amorphous InGaZnO4 cooled from the melt at 270 K/ps, O atom (bonded to 1 In, 2 Ga and 1 Zn; 2.89 Å from the defect) at an O vacancy (charge +2; the missing O was bonded to 1 In, 1 Ga and 1 Zn; nearest metals In at 1.9 Å, Zn at 2.0 Å, Ga at 2.5 Å, Ga at 3.1 Å and Ga at 3.3 Å)
functional: r²SCAN
remark: such values missed their lab check; a learned potential made the glass
NQCC C_Q for ¹⁷O: 1.47 MHz
electric-field-gradient (EFG) asymmetry η: 0.56

α-cristobalite SiO2(101) with 4.9 single silanols per nm², C atom (in a molecule with no bond to the surface; bonded to H, 2 C and Ru; one of 10 alike) of intact adsorbed RuCp2, coverage 0.61 per nm²
functional: PBEsol ΔSCF on r2SCAN+rVV10 geometries
remark: not checked against measurements
core-level C 1s binding-energy shift (relative to C bonded to H, 2 C and Ru in gaseous RuCp2): 0.11 eV